Computed values

formula; space group; system; functional; remark; calculated band gap Eg [eV]; experiment
TlGeTe3; P21/m, no. 11; at a pressure of 2 GPa; HSE06; -; 0.0; -
ZnSnO3; R-3c, no. 167; -; TASK; -; 2.9; ZnSnO3 (phase not stated): band gap = 3.5 eV (1e+20 carriers per cm³)
Cs2SeS2; Cmc21, no. 36; -; SOGGA11; doubtful: it relaxed to a cell whose proportions differ from the given one's by over 8%; 1.4; -
Sc3Al; P4/mmm; on the lattice of Pu3Al; PBEsol; -; 0.0; -